With r2SCAN+rVV10, we obtain for a surface O atom (bonded to Hf, and to Ta of the adsorbate; accepting an H bond from O; 0.1 Å below the adsorbate-free surface's top heavy atom) beside intact adsorbed TaCl5 on amorphous HfO₂ with a surface OH density of 6.7 nm⁻² (adsorbate coverage of 0.84 per nm²) (remark: one small patch, and a learned potential made the glass; a bond of the surface opens) a length of the O–Hf bond of 2.09 Å, a bond length between surface O and adsorbate Ta of 1.89 Å and a r(H···A) as hydrogen-bond acceptor from O–H of 1.45 Å.